crystal, system, theory, remark, result
vapor-phase ligand metathesis of In(CH3)3 with SiH2Cl2 giving InH(CH3)2 and SiHCl2CH3, -, transition-state theory with Eckart tunneling on ωB97M-V//ωB97X-D3(BJ), not checked against measurements, log₁₀ of the second-order rate constant (cm³ molecule⁻¹ s⁻¹) in the infinite-pressure limit at 100 °C -27.4; log₁₀ of the second-order rate constant (cm³ molecule⁻¹ s⁻¹) in the infinite-pressure limit at 200 °C -25.0; log₁₀ of the second-order rate constant (cm³ molecule⁻¹ s⁻¹) in the infinite-pressure limit at 300 °C -23.3; log₁₀ of the second-order rate constant (cm³ molecule⁻¹ s⁻¹) in the infinite-pressure limit at 400 °C -22.2
the gas-phase protolysis NiCl2 + HCOOH → Ni(HCOO)Cl + HCl, -, transition-state theory with Eckart tunneling on ωB97M-V//ωB97X-D3(BJ), "this method missed its lab check on rates; overstated, as the saddle lies below the reactants", log₁₀ of the second-order rate constant (cm³ molecule⁻¹ s⁻¹) in the infinite-pressure limit at 100 °C -10.8; log₁₀ of the second-order rate constant (cm³ molecule⁻¹ s⁻¹) in the infinite-pressure limit at 200 °C -11.3; log₁₀ of the second-order rate constant (cm³ molecule⁻¹ s⁻¹) in the infinite-pressure limit at 300 °C -11.6; log₁₀ of the second-order rate constant (cm³ molecule⁻¹ s⁻¹) in the infinite-pressure limit at 400 °C -11.8
vapor-phase conversion of PtCl2(CO)2 to Pt(N(CH3)2)Cl(CO)2 by ligand exchange with SiH3N(CH3)2 (byproduct SiH3Cl), -, transition-state theory with Eckart tunneling on ωB97M-V//ωB97X-D3(BJ), not checked against measurements, log₁₀ of the second-order rate constant (cm³ molecule⁻¹ s⁻¹) in the infinite-pressure limit at 100 °C -23.4; log₁₀ of the second-order rate constant (cm³ molecule⁻¹ s⁻¹) in the infinite-pressure limit at 200 °C -22.0; log₁₀ of the second-order rate constant (cm³ molecule⁻¹ s⁻¹) in the infinite-pressure limit at 300 °C -21.1; log₁₀ of the second-order rate constant (cm³ molecule⁻¹ s⁻¹) in the infinite-pressure limit at 400 °C -20.3
the gas-phase oxidative addition Co(CO)3 + HI → CoHI(CO)3, -, transition-state theory with Eckart tunneling on PBE0-D3(BJ)//ωB97X-D3(BJ), "the same calculation in ωB97M-V missed its lab check on rates; overstated, as the saddle lies below the reactants; may be far slower at low pressure", log₁₀ of the second-order rate constant (cm³ molecule⁻¹ s⁻¹) in the infinite-pressure limit at 100 °C -9.8; log₁₀ of the second-order rate constant (cm³ molecule⁻¹ s⁻¹) in the infinite-pressure limit at 200 °C -10.1; log₁₀ of the second-order rate constant (cm³ molecule⁻¹ s⁻¹) in the infinite-pressure limit at 300 °C -10.5; log₁₀ of the second-order rate constant (cm³ molecule⁻¹ s⁻¹) in the infinite-pressure limit at 400 °C -10.7
the gas-phase ligand exchange TiBr4 + BCl3 → TiBr3Cl + BBrCl2, -, transition-state theory with Eckart tunneling on PBE0-D3(BJ)//ωB97X-D3(BJ), not checked against measurements, log₁₀ of the second-order rate constant (cm³ molecule⁻¹ s⁻¹) in the infinite-pressure limit at 100 °C -20.4; log₁₀ of the second-order rate constant (cm³ molecule⁻¹ s⁻¹) in the infinite-pressure limit at 200 °C -19.0; log₁₀ of the second-order rate constant (cm³ molecule⁻¹ s⁻¹) in the infinite-pressure limit at 300 °C -18.2; log₁₀ of the second-order rate constant (cm³ molecule⁻¹ s⁻¹) in the infinite-pressure limit at 400 °C -17.5
gas-phase reaction Rh(acac) + H2O → RhH(acac)(OH), acac: acetylacetonate, transition-state theory with Eckart tunneling on PBE0-D3(BJ)//ωB97X-D3(BJ), "the same calculation in ωB97M-V missed its lab check on rates; a ground state's spin is unsure; needs a change of spin, so may be far slower; may be far slower at low pressure", "log10 k_HPL (singlet pathway, T = 100 °C, k in cm³/molecule/s) -14.0; log10 k_HPL (singlet pathway, T = 200 °C, k in cm³/molecule/s) -14.0; log10 k_HPL (singlet pathway, T = 300 °C, k in cm³/molecule/s) -13.9; log10 k_HPL (singlet pathway, T = 400 °C, k in cm³/molecule/s) -13.9"
gas-phase reaction HfCl4 + Si(NH2)4 → Hf(NH2)Cl3 + SiCl(NH2)3, second reactant: a molecular model of an amino group; surface modeled: silicon nitride, transition-state theory with Eckart tunneling on r2SCAN-D4//ωB97X-D3(BJ), "not checked against measurements; the pair has a much lower bound form, so the molecule may stay on the site instead; another of the model's groups binds in the highest saddle, which may lie too low; overstated, as the saddle lies below the reactants; the pair may be trapped as a complex", log₁₀ of the second-order rate constant (cm³ molecule⁻¹ s⁻¹) in the infinite-pressure limit at 100 °C -13.9; log₁₀ of the second-order rate constant (cm³ molecule⁻¹ s⁻¹) in the infinite-pressure limit at 200 °C -14.4; log₁₀ of the second-order rate constant (cm³ molecule⁻¹ s⁻¹) in the infinite-pressure limit at 300 °C -14.7; log₁₀ of the second-order rate constant (cm³ molecule⁻¹ s⁻¹) in the infinite-pressure limit at 400 °C -14.9
gas-phase conversion of HfF4 to Hf(HCOO)F3 via protonolysis by HCOOH with release of HF, -, transition-state theory with Eckart tunneling on PBE0-D3(BJ)//ωB97X-D3(BJ), "the same calculation in ωB97M-V missed its lab check on rates; overstated, as the saddle lies below the reactants", log₁₀ of the second-order rate constant (cm³ molecule⁻¹ s⁻¹) in the infinite-pressure limit at 100 °C -12.9; log₁₀ of the second-order rate constant (cm³ molecule⁻¹ s⁻¹) in the infinite-pressure limit at 200 °C -13.1; log₁₀ of the second-order rate constant (cm³ molecule⁻¹ s⁻¹) in the infinite-pressure limit at 300 °C -13.2; log₁₀ of the second-order rate constant (cm³ molecule⁻¹ s⁻¹) in the infinite-pressure limit at 400 °C -13.3
gas-phase reaction HN(CH3)2 + SiF(OSiH3)3 → HF + Si(OSiH3)3(N(CH3)2), second reactant: a molecular model of a fluoride; surface modeled: silica, transition-state theory with Eckart tunneling on PBE0-D3(BJ)//ωB97X-D3(BJ), not checked against measurements, log₁₀ of the second-order rate constant (cm³ molecule⁻¹ s⁻¹) in the infinite-pressure limit at 100 °C -24.3; log₁₀ of the second-order rate constant (cm³ molecule⁻¹ s⁻¹) in the infinite-pressure limit at 200 °C -22.6; log₁₀ of the second-order rate constant (cm³ molecule⁻¹ s⁻¹) in the infinite-pressure limit at 300 °C -21.4; log₁₀ of the second-order rate constant (cm³ molecule⁻¹ s⁻¹) in the infinite-pressure limit at 400 °C -20.5
vapor-phase ligand metathesis of Rh(CH2CHCH2)(CO)2 with Si2H6 giving RhH(CO)2 and CH2CHCH2SiH2SiH3, -, transition-state theory with Eckart tunneling on PBE0-D3(BJ)//ωB97X-D3(BJ), not checked against measurements; a lower saddle may exist, log₁₀ of the second-order rate constant (cm³ molecule⁻¹ s⁻¹) in the infinite-pressure limit at 100 °C -23.3; log₁₀ of the second-order rate constant (cm³ molecule⁻¹ s⁻¹) in the infinite-pressure limit at 200 °C -20.4; log₁₀ of the second-order rate constant (cm³ molecule⁻¹ s⁻¹) in the infinite-pressure limit at 300 °C -19.3; log₁₀ of the second-order rate constant (cm³ molecule⁻¹ s⁻¹) in the infinite-pressure limit at 400 °C -18.6
gas-phase reaction RuO4 + HOSiH2OSiH2OH → RuO3(OSiH2OSiH2OH)(OH), path: proton relay through the neighboring OH; second reactant: a molecular model of a pair of neighbouring silanols; surface modeled: silica, transition-state theory with Eckart tunneling on PW6B95-D3(BJ)//ωB97X-D3(BJ), not checked against measurements; the direct proton transfer may be lower, log₁₀ of the second-order rate constant (cm³ molecule⁻¹ s⁻¹) in the infinite-pressure limit at 100 °C -34.1; log₁₀ of the second-order rate constant (cm³ molecule⁻¹ s⁻¹) in the infinite-pressure limit at 200 °C -30.3; log₁₀ of the second-order rate constant (cm³ molecule⁻¹ s⁻¹) in the infinite-pressure limit at 300 °C -27.8; log₁₀ of the second-order rate constant (cm³ molecule⁻¹ s⁻¹) in the infinite-pressure limit at 400 °C -26.0
the gas-phase reaction WF6 + cyclo[OSiH2OSiH2] → W(OSiH2OSiH2F)F5, second reactant: a molecular model of a siloxane ring of two Si; surface modeled: silica, transition-state theory with Eckart tunneling on PBE0-D3(BJ)//ωB97X-D3(BJ), "not checked against measurements; overstated, as the saddle lies below the reactants", log₁₀ of the second-order rate constant (cm³ molecule⁻¹ s⁻¹) in the infinite-pressure limit at 100 °C -15.0; log₁₀ of the second-order rate constant (cm³ molecule⁻¹ s⁻¹) in the infinite-pressure limit at 200 °C -14.8; log₁₀ of the second-order rate constant (cm³ molecule⁻¹ s⁻¹) in the infinite-pressure limit at 300 °C -14.7; log₁₀ of the second-order rate constant (cm³ molecule⁻¹ s⁻¹) in the infinite-pressure limit at 400 °C -14.6
silylation channel of the gas-phase SiH2Cl2 + SiHCl3 reaction leading to SiH2ClSiCl3 + HCl, -, transition-state theory with Eckart tunneling on PW6B95-D3(BJ)//ωB97X-D3(BJ), not checked against measurements, log₁₀ of the second-order rate constant (cm³ molecule⁻¹ s⁻¹) in the infinite-pressure limit at 100 °C -48.8; log₁₀ of the second-order rate constant (cm³ molecule⁻¹ s⁻¹) in the infinite-pressure limit at 200 °C -41.5; log₁₀ of the second-order rate constant (cm³ molecule⁻¹ s⁻¹) in the infinite-pressure limit at 300 °C -36.8; log₁₀ of the second-order rate constant (cm³ molecule⁻¹ s⁻¹) in the infinite-pressure limit at 400 °C -33.4
gas-phase reaction of Pt(PF3)3 with HCl giving the oxidative-addition product PtHCl(PF3)3, -, transition-state theory with Eckart tunneling on PBE0-D3(BJ)//ωB97X-D3(BJ), the same calculation in ωB97M-V missed its lab check on rates; may be far slower at low pressure, log₁₀ of the second-order rate constant (cm³ molecule⁻¹ s⁻¹) in the infinite-pressure limit at 100 °C -19.7; log₁₀ of the second-order rate constant (cm³ molecule⁻¹ s⁻¹) in the infinite-pressure limit at 200 °C -18.4; log₁₀ of the second-order rate constant (cm³ molecule⁻¹ s⁻¹) in the infinite-pressure limit at 300 °C -17.5; log₁₀ of the second-order rate constant (cm³ molecule⁻¹ s⁻¹) in the infinite-pressure limit at 400 °C -16.9
vapor-phase ligand metathesis of SiCl(CH3)3 with Si2H6 giving SiH(CH3)3 and SiH3SiH2Cl, -, transition-state theory with Eckart tunneling on ωB97M-V//ωB97X-D3(BJ), not checked against measurements, log₁₀ of the second-order rate constant (cm³ molecule⁻¹ s⁻¹) in the infinite-pressure limit at 100 °C -40.0; log₁₀ of the second-order rate constant (cm³ molecule⁻¹ s⁻¹) in the infinite-pressure limit at 200 °C -34.5; log₁₀ of the second-order rate constant (cm³ molecule⁻¹ s⁻¹) in the infinite-pressure limit at 300 °C -31.0; log₁₀ of the second-order rate constant (cm³ molecule⁻¹ s⁻¹) in the infinite-pressure limit at 400 °C -28.4
the gas-phase ligand exchange Si(CH3)4 + Si2H6 → SiH(CH3)3 + CH3SiH2SiH3, -, transition-state theory with Eckart tunneling on PW6B95-D3(BJ)//ωB97X-D3(BJ), not checked against measurements, log₁₀ of the second-order rate constant (cm³ molecule⁻¹ s⁻¹) in the infinite-pressure limit at 100 °C -54.0; log₁₀ of the second-order rate constant (cm³ molecule⁻¹ s⁻¹) in the infinite-pressure limit at 200 °C -45.6; log₁₀ of the second-order rate constant (cm³ molecule⁻¹ s⁻¹) in the infinite-pressure limit at 300 °C -40.1; log₁₀ of the second-order rate constant (cm³ molecule⁻¹ s⁻¹) in the infinite-pressure limit at 400 °C -36.3